Simulation summary

MoNi8 (I4/mmm), neutral interstitial H (H_i), in the molybdenum-rich limit, using a cell of 27 atoms; GAM (remark: doubtful: it includes the strain energy of another functional's geometry); formation energy: 0.1 eV
Ti2MoCu (P4/mmm), Mg dopant on a Ti site (Mg_Ti), 1-in-16 replacement; WC; density of states N(E) averaged over approximately E_F ± 0.4 eV: 0.955 states/eV per atom
Ag5Cu4 (P-3m1); TM; density of states N(E) averaged over approximately E_F ± 0.4 eV: 0.293 states/eV per atom
SrMg4Ge3 (P4/mmm), K dopant on a Sr site (K_Sr), 1-in-4 replacement; hybrid DFT (HSE06); density of states N(E) averaged over approximately E_F ± 0.4 eV: 0.143 states/eV per atom